CuHg₂AlTe₄ (Pmn2₁, no. 31) / r²SCAN+rVV10 / shear modulus 18 GPa / Young's modulus 49 GPa
AuSbSe (Pca2₁, no. 29) / r²SCAN+D4 / magnetic moment 0.00 μB/atom
Ru2Ge3 (Pbcn) / MPB, on r²SCAN with the gap of HSE06 (remark: the shortest wavelength that was tried) / shortest wavelength at which a waveguide's dispersion is anomalous 1584 nm
Y₂AgZn₁₆ (R3m, no. 160) / DFT-r2SCAN / volume 15.6 Å³/atom
L10 PdZn / linear response in r²SCAN / electron-phonon coupling λ in r2SCAN, with any correction for spin-orbit coupling 0.18
ottemannite tin sesquisulfide (Pnma, no. 62) / r²SCAN+rVV10 / density 4.66 g/cm³ / energy above competing phases -2 meV/atom / cohesive energy 3.73 eV/atom [measured: density 4.87 g/cm³ (ottemannite, synthetic)]
Cu₂MgGeTe₄ (I-42m, no. 121) / r²SCANh / magnetic moment 0.00 μB/atom
Cs₂LiTbCl₆ (Fm-3m, no. 225) / DFT-r2SCAN / bulk modulus 23 GPa